Calculated properties

Within r²SCAN+D3(BJ), neutral hydrogen in an interstitial position (Hᵢ) in trigonal selenium (27-site supercell) is found to have a calculated gap between the highest occupied and lowest unoccupied levels of 0.000 eV. A substitutional germanium impurity at the titanium site (Ge_Ti) in rutile titania in P4₂/mnm (1 out of 8) was studied in PBEsol, where its calculated gap between the highest occupied and lowest unoccupied levels equals 1.744 eV.